Computed values

Calculations on Sc2TcAu (Fm-3m) (spin-orbit: if heavy) with the Boltzmann equation for a metal (r2SCAN, scaled by Ziman's formula, with PBEsol's spin-orbit correction) yield a phonon-limited resistivity at 77 K by Ziman's formula in r2SCAN, with any correction for spin-orbit coupling of 1.23 μΩ cm. Calculations on Mg3Ta4ReAu4 (P4/mmm) (spin-orbit: if heavy) with the Boltzmann equation for a metal (r2SCAN, scaled by Ziman's formula, with PBEsol's spin-orbit correction) yield a phonon-limited resistivity at 77 K by Ziman's formula in r2SCAN, with any correction for spin-orbit coupling of 8.68 μΩ cm. With the Boltzmann equation for a metal (r2SCAN, scaled by Ziman's formula, with PBEsol's spin-orbit correction), we obtain for BaZnSnAs (I4/mmm) (spin-orbit: if heavy) a phonon-limited resistivity at 77 K by Ziman's formula in r2SCAN, with any correction for spin-orbit coupling of 7.95 μΩ cm. Calculations on KBaCu2Sb2 (P-3m1) (spin-orbit: if heavy) with the Boltzmann equation for a metal (r2SCAN, scaled by Ziman's formula, with PBEsol's spin-orbit correction) yield a phonon-limited resistivity at 77 K by Ziman's formula in r2SCAN, with any correction for spin-orbit coupling of 3.90 μΩ cm.